Computed values

Calculations on a (110) slab of monoclinic Mg3ZnAl (C2/m) (8.4 Å film) with r2SCAN+D3(BJ) yield a surface energy per unit area of 0.96 J m-2.

With PET-OMat-S (machine-learned potential), we obtain for neutral antisite selenium on the copper sublattice (Se_Cu) in orthorhombic Cu2SiSe3 (Imm2) (30-atom cell, from the pure elements) a formation enthalpy of 1.66 eV.

With PBEsol+DMFT, we obtain for Si substituting for Ga in MnGa4 (R-3m) (1 in 24) a largest local d moment surviving at long times in the paramagnet of 0.750 μB and a maximum instantaneous local moment of a d shell of 1.999 μB.

With DFT-r2SCAN, we obtain for a neutral Sn vacancy in SrNiSnGe2 (I4mm) (25-atom cell) a N(E) within ~0.4 eV of EF of 0.377 states/eV per atom.

Calculations on a (10-10) slab of hexagonal Sc6PtTe2 (P-62m) (20.1 Å film) with r2SCAN+SOC yield an electron work function of 3.33 eV.

With DFT-PBEsol, we obtain for a neutral indium-site vacancy (V_In) (site 4 of 6) in triclinic In6GaPAs6 (P1) (42-atom cell) (remark: doubtful: it relaxed to a cell whose proportions differ from the given one's by over 8%) a net μ_spin per cell of 0.133 μB and a maximum spin magnetic moment on a single atom of 0.026 μB.

Calculations on the (10-10) surface of CaPtGe (P-62m) (6.1 Å film) with DFT-HSE06 yield an electron work function of 2.51 eV.

With DFT-HSE06, we obtain for a (10-10) slab of hexagonal AuAg5 (P-62m) (4.3 Å film) (remark: doubtful) an electron work function of 4.37 eV.

With HISS, we obtain for tetragonal Ca4Ru4B3C (I4mm) a calculated band gap of 0.00 eV.

With DFT (LDA), we obtain for a (110) slab of orthorhombic CoGa2Al6 (Immm) (13.5 Å film) a N(E) within ~0.2 eV of EF of 0.242 states/eV per atom.

Calculations on YB2C (Pbam) with DFT-PBEsol yield a Debye characteristic temperature from elastic data of 830.7 K.

Calculations on the (110) surface of La2PdGa (P4/mmm) (10.3 Å film) with r2SCAN+SOC yield an electron work function of 2.72 eV.